DFT results

C15 HfNi2 (space group Fd-3m, No. 227), structure optimized with r2SCAN
functional: LAK
Sharvin conductance per unit area through the (001) plane: 0.397 ×10¹⁵ S/m²
Sharvin conductance per unit area through the (110) plane: 0.414 ×10¹⁵ S/m²
Sharvin conductance per unit area through the (111) plane: 0.429 ×10¹⁵ S/m²

Cu2Al3 (space group P-3m1, No. 164)
functional: HSE06
remark: not checked against measurements
Sharvin conductance per unit area through the (0001) plane: 0.552 ×10¹⁵ S/m²
Sharvin conductance per unit area through the (10-10) plane: 0.573 ×10¹⁵ S/m²
Sharvin conductance per unit area through the (11-20) plane: 0.564 ×10¹⁵ S/m²
Sharvin conductance per unit area through the (10-11) plane: 0.565 ×10¹⁵ S/m²
ballistic conductance per area, mean over all planes: 0.548 ×10¹⁵ S/m²

CaAg2 (space group Imma, No. 74), structure optimized with r2SCAN, axes chosen so that c > b > a
functional: LAK
Sharvin conductance per unit area through the (111) plane: 0.531 ×10¹⁵ S/m²

SrTl2 (space group P6_3/mmc, No. 194), structure optimized with r2SCAN
functional: r2SCAN + spin-orbit coupling
Sharvin conductance per unit area through the (0001) plane: 0.119 ×10¹⁵ S/m²
Sharvin conductance per unit area through the (10-10) plane: 0.132 ×10¹⁵ S/m²
Sharvin conductance per unit area through the (11-20) plane: 0.133 ×10¹⁵ S/m²
Sharvin conductance per unit area through the (10-11) plane: 0.133 ×10¹⁵ S/m²

TaNiB (space group Cmcm, No. 63), r²SCAN meta-GGA geometry, axes labelled b, a, c from longest to shortest
functional: HSE06
Sharvin conductance per unit area through the (001) plane: 0.442 ×10¹⁵ S/m²
Sharvin conductance per unit area through the (100) plane: 0.477 ×10¹⁵ S/m²
Sharvin conductance per unit area through the (010) plane: 0.231 ×10¹⁵ S/m²
Sharvin conductance per unit area through the (110) plane: 0.470 ×10¹⁵ S/m²
Sharvin conductance per unit area through the (101) plane: 0.455 ×10¹⁵ S/m²
Sharvin conductance per unit area through the (011) plane: 0.432 ×10¹⁵ S/m²

La2RhSi3 (space group P6/mmm, No. 191), structure optimized with r2SCAN
functional: LAK
Sharvin conductance per unit area through the (0001) plane: 0.258 ×10¹⁵ S/m²
Sharvin conductance per unit area through the (10-10) plane: 0.210 ×10¹⁵ S/m²
Sharvin conductance per unit area through the (11-20) plane: 0.214 ×10¹⁵ S/m²
Sharvin conductance per unit area through the (10-11) plane: 0.257 ×10¹⁵ S/m²

L12 NbZn3
functional: LAK
remark: not checked against measurements
Sharvin conductance per unit area through the (001) plane: 0.489 ×10¹⁵ S/m²
Sharvin conductance per unit area through the (110) plane: 0.501 ×10¹⁵ S/m²
Sharvin conductance per unit area through the (111) plane: 0.473 ×10¹⁵ S/m²
ballistic conductance per area, mean over all planes: 0.496 ×10¹⁵ S/m²

LuPdAl (space group P-62m, No. 189), structure optimized with r2SCAN
functional: r2SCAN
Sharvin conductance per unit area through the (0001) plane: 0.740 ×10¹⁵ S/m²
Sharvin conductance per unit area through the (10-10) plane: 0.435 ×10¹⁵ S/m²
Sharvin conductance per unit area through the (11-20) plane: 0.441 ×10¹⁵ S/m²
Sharvin conductance per unit area through the (10-11) plane: 0.736 ×10¹⁵ S/m²

IrGe (space group Pnma, No. 62), structure optimized with r2SCAN, axes chosen so that c > a > b
functional: r2SCAN
Sharvin conductance per unit area through the (111) plane: 0.747 ×10¹⁵ S/m²

ZrCd (space group P4/nmm, No. 129), structure optimized with r2SCAN
functional: LAK
Sharvin conductance per unit area through the (001) plane: 0.354 ×10¹⁵ S/m²
Sharvin conductance per unit area through the (100) plane: 0.584 ×10¹⁵ S/m²
Sharvin conductance per unit area through the (110) plane: 0.626 ×10¹⁵ S/m²
Sharvin conductance per unit area through the (101) plane: 0.576 ×10¹⁵ S/m²
Sharvin conductance per unit area through the (111) plane: 0.622 ×10¹⁵ S/m²

C15 ZrMo2 (space group Fd-3m), r2SCAN structure
functional: HSE06
Sharvin conductance per unit area through the (001) plane: 0.576 ×10¹⁵ S/m²
Sharvin conductance per unit area through the (110) plane: 0.583 ×10¹⁵ S/m²
Sharvin conductance per unit area through the (111) plane: 0.571 ×10¹⁵ S/m²

ZrNiGa (space group P-62m)
functional: r2SCAN
remark: not checked against measurements; the lattice has imaginary phonons at 295 K in one or more functionals
Sharvin conductance per unit area through the (0001) plane: 0.572 ×10¹⁵ S/m²
Sharvin conductance per unit area through the (10-10) plane: 0.0845 ×10¹⁵ S/m²
Sharvin conductance per unit area through the (11-20) plane: 0.0855 ×10¹⁵ S/m²
Sharvin conductance per unit area through the (10-11) plane: 0.495 ×10¹⁵ S/m²
ballistic conductance per area, mean over all planes: 0.298 ×10¹⁵ S/m²

Ni2TaAl (space group Fm-3m, No. 225)
functional: HSE06
remark: not checked against measurements; the lattice has imaginary phonons at 295 K in one or more functionals
Sharvin conductance per unit area through the (001) plane: 0.530 ×10¹⁵ S/m²
Sharvin conductance per unit area through the (110) plane: 0.565 ×10¹⁵ S/m²
Sharvin conductance per unit area through the (111) plane: 0.593 ×10¹⁵ S/m²
ballistic conductance per area, mean over all planes: 0.568 ×10¹⁵ S/m²

CsCl-type ruthenium aluminide, structure optimized with r2SCAN
functional: HSE06
Sharvin conductance per unit area through the (001) plane: 1.22 ×10¹⁵ S/m²
Sharvin conductance per unit area through the (110) plane: 1.31 ×10¹⁵ S/m²
Sharvin conductance per unit area through the (111) plane: 1.34 ×10¹⁵ S/m²

Hf2Au (space group I4/mmm, No. 139), structure optimized with r2SCAN
functional: r2SCAN
Sharvin conductance per unit area through the (001) plane: 0.276 ×10¹⁵ S/m²
Sharvin conductance per unit area through the (100) plane: 0.361 ×10¹⁵ S/m²
Sharvin conductance per unit area through the (110) plane: 0.381 ×10¹⁵ S/m²
Sharvin conductance per unit area through the (101) plane: 0.355 ×10¹⁵ S/m²
Sharvin conductance per unit area through the (111) plane: 0.378 ×10¹⁵ S/m²

vanadium aluminum carbide MAX phase
functional: RPBE
remark: not checked against measurements
Sharvin conductance per unit area through the (0001) plane: 0.343 ×10¹⁵ S/m²
Sharvin conductance per unit area through the (10-10) plane: 0.703 ×10¹⁵ S/m²
Sharvin conductance per unit area through the (11-20) plane: 0.698 ×10¹⁵ S/m²
Sharvin conductance per unit area through the (10-11) plane: 0.695 ×10¹⁵ S/m²
ballistic conductance per area, mean over all planes: 0.605 ×10¹⁵ S/m²